DFT results

Within B2GP-PLYP-D3(BJ)//ωB97X-D3(BJ), the gas-phase dissociative electron attachment e⁻ + MgCl(OH) → MgCl⁻ + OH (remark: not checked against measurements) is found to have a thermodynamic threshold (T = 0 K) of 3.11 eV.
the gas-phase reaction ZnCl2(SMe2) → ZnCl2 + Me2S was studied in CCSD(T)//PBE0-D3(BJ) (remark: not checked against measurements), where its ΔH_diss(298 K) of the bond equals 73.9 kJ/mol.
Mo(CO)6 adsorbed on a full inhibitor layer of hexanethiol (bound by HexSH + OH* → C6H13S* + H2O; 4.5 per nm²) on amorphous Al2O3 with 7.2×10¹⁴ OH/cm² (A = 1.11 nm² per cell) was studied in rev-vdW-DF2//r²SCAN+rVV10 (remark: not checked against measurements; one patch of a glass that a learned potential made; the slab has a lower form), where its molecular ΔE_ads (negative for binding) equals -0.37 eV.
a single F-for-O substitution in a low-density model of amorphous InGaZnO4 at 4.75 g/cm³ (on O site, pre-defect bond distances to Zn/In/In = 2.06/2.07/2.09 Å) was studied in hybrid DFT (HSE06) (remark: a learned potential made the glass; not checked against measurements; one site in one model), where its energy of the oxygen vacancy filling reaction with half a molecule of F2 (defect charge 0 unfilled and +1 filled, Fermi level at the conduction band minimum, negative if favoured) equals -3.19 eV and its energy of the oxygen vacancy filling reaction with half a molecule of F2 (defect charge +2 unfilled and +1 filled, Fermi level at the conduction band minimum, negative if favoured) equals -4.44 eV.
Within HSE06 on r²SCAN geometries, a Ga atom (bonded to 5 O; 2.68 Å from the defect) at interstitial H (charge -1; as a hydroxyl; nearest metals Zn at 2.5 Å, Zn at 2.6 Å, Ga at 2.7 Å, In at 2.8 Å and Ga at 3.0 Å) in amorphous indium gallium zinc oxide with an atomic ratio of In:Ga:Zn = 2:1:1 (remark: such values missed their lab check; a learned potential made the glass; the structure isn't a minimum in HSE06; metals trap two of the electrons, and in HSE06 such forms are almost never as stable as charge +1; includes a lasting rearrangement of the glass) is found to have a ⁷¹Ga quadrupolar coupling constant C_Q of 17.9 MHz.
Within HSE06 on r²SCAN+rVV10 geometries, layered hexagonal (held flat) GaN with Gd on 8.33% of the cation sites (clamped to the wurtzite phase's (0001) plane at -1% biaxial strain, one quasi-random Ga44Gd4N48 cell) (remark: not checked against measurements) is found to have an energy relative to the wz film of 550.6 meV per formula unit.
Within DFT (r2SCAN), an In atom (bonded to 6 O; 3.80 Å from the defect) at an O vacancy (charge 0; the missing O was bonded to 3 In and 1 Zn; nearest metals In at 1.7 Å, In at 2.1 Å, Zn at 2.4 Å, In at 2.7 Å and Zn at 3.1 Å) in amorphous In-Ga-Zn oxide (In:Ga:Zn = 4:2:3) (remark: not checked against measurements; a learned potential made the glass; it may ionize in a larger cell; with the core hole its sign may differ) is found to have an In 1s binding energy shift without final-state effects, relative to the In average in the defect-free film of -0.21 eV and an In 1s binding energy shift in the initial-state approximation, relative to the same atom without the defect of 0.14 eV.
Within rev-vdW-DF2, the bond scission of adsorbed CH3NH2 that gives CH2NH2* and H* on nickel (111) (remark: this method missed its lab check) is found to have a transition-state energy relative to the adsorbed reactant of 0.89 eV and an ETS relative to the gas-phase reactant of -0.26 eV.
SrIn4 (space group I4/mmm) (r2SCAN structure) was studied in LAK, where its ρλ along the a axis at constant λ equals 21.8 ×10⁻¹⁶ Ω m², its (ρ₀λ)_c, constant mean free path equals 69.2 ×10⁻¹⁶ Ω m² and its product of bulk resistivity and electron mean free path ρ0λ (constant λ, conductivity averaged over directions) equals 28.3 ×10⁻¹⁶ Ω m².
wurtzite GaN with Zn on 8.33% of the cation sites and Hf on 8.33% of the cation sites (stress-free, one quasi-random Ga40Zn4Hf4N48 cell) was studied in DFT (LDA) (remark: not checked against measurements), where its static dielectric tensor component ε11 = ε22 at constant strain (3 ∥ c) equals 10.36 and its clamped static relative permittivity along the c axis equals 12.65.
Within r²SCAN+rVV10, w-ZnO:Mg with Mg at 50% of cation sites (zero stress, single Zn24Mg24O48 SQS, homogeneous polarization switching via the nonpolar h-BN-like phase) (remark: this method missed its lab check; real films switch at far lower fields) is found to have a homogeneous-switching coercive field from the path's steepest slope, forward of 9.2 MV/cm and an intrinsic Ec from the steepest slope of the path (backward) of 9.3 MV/cm.
a vacuum-separated Hf0.5Zr0.5O2 (101) slab containing 5 cation planes and constructed from the tetragonal structure (space group P42/nmc) (indices based on a 3.6 × 3.6 × 5.2 Å unit cell, layered Hf/Zr ordering, 1 adsorbed NH3 per face, 45 Å² surface cell) was studied in LDA on r²SCAN+rVV10 geometries (remark: not checked against measurements; it may have no barrier to the lower form; only metastable), where its E_surf (mean of both faces, relative to the crystal and free NH3 at 0 K) equals 0.87 J/m², its energy measured from the monoclinic (P21/c) bulk and a reservoir of free NH3 at 0 K equals 329.7 meV per cation and its ΔE_ads per NH3 vs. the bare slab (exothermic if negative) equals -1.613 eV.
The Sc(Sn) defect in rutile SnO2 (space group P42/mnm) was studied in r²SCAN with HSE06 band edges (remark: a further charge may be stable; this method missed its lab check), where its highest thermodynamically stable charge state equals 0.00 e and its lower limit of the stable charge states equals -1 e.
An O atom (neighbours Ga at 1.86 Å (which has 4 O), Ga at 1.90 Å (4 O), Ga at 1.92 Å (4 O); 2.61 Å from the defect) at an O vacancy (charge 0; the missing O was bonded to 2 In and 1 Ga; nearest metals In at 1.6 Å, In at 1.8 Å, Ga at 2.2 Å, Ga at 3.6 Å and Ga at 3.7 Å) in a-InGaO (In:Ga = 1:1) (1 eV smearing, energy calibration from the experimental ZnO peak position) was studied in LAK with a full core hole on r²SCAN geometries (remark: such values missed their lab check; a learned potential made the glass), where its O K-edge XANES onset energy at σ = 0.25 Mb equals 533.08 eV, its center of gravity of the O K-edge absorption from 528 to 548 eV equals 538.48 eV and its position of the only O K-edge absorption peak equals 535.3 eV.
Within ωB97X-D3(BJ), gaseous SnH2(NH3) (name: amminedihydridotin) is found to have a center-to-ligand Sn-H separation of 1.771 Å, a Sn–N distance of 2.388 Å, an angle H-Sn-H of 92 deg and a θ_H-Sn-N of 84 deg.
Within r²SCAN-D4//ωB97X-D3(BJ), the gas-phase ion-pair formation e⁻ + Sn(iPr)(NMe2) → Sn(NMe2)⁺ + iPr⁻ + e⁻ (remark: not checked against measurements) is found to have a thermodynamic threshold (T = 0 K) of 8.64 eV.